First-principles data

a device simulation on DFT inputs gives orthorhombic NaLiTe in Pnma, orthorhombic (wavelength: 315, thickness: 2000, diameter: 80, bias: 5, gap: HSE06, bands: semilocal, hole mobility: 1) (remark: with an input set by hand) a mobility of holes in the photodiode of 1.0 cm²/(V s).
a device simulation on DFT inputs gives chalcopyrite silver aluminum selenide (wavelength: 355, thickness: 2000, diameter: 50, bias: 3, gap: HSE06, bands: semilocal, hole mobility: 310) (remark: with an input set by hand) a mobility of holes in the photodiode of 310.0 cm²/(V s).
a device simulation on DFT inputs predicts that monoclinic HfSi$_2$O$_6$ in C2/c, monoclinic (wavelength: 248, thickness: 2000, diameter: 80, bias: 5, gap: HSE06, bands: semilocal, hole mobility: 29) (remark: with an input set by hand) has a mobility of holes in the photodiode of 29.0 cm²/(V s).
a device simulation on DFT inputs predicts that KSb2Se4 in P-1 (wavelength: 780, thickness: 2500, diameter: 30, bias: 5, gap: HSE06, bands: semilocal, hole mobility: 5, permittivity: 16) (remark: with an input set by hand) has a mobility of holes in the photodiode of 5.0 cm²/(V s).